Task: estimate the r2SCAN+SOC result for HfNb3In2 (P1, no. 1).
Answer: theoretical band gap 0.00 eV

Task: estimate the PET-MAD-S 1.6+D3(BJ) (machine-learned potential) result for Cd2HgZn2Te5 (I-4m2, no. 119).
Answer: volume 31.8 Å³ per atom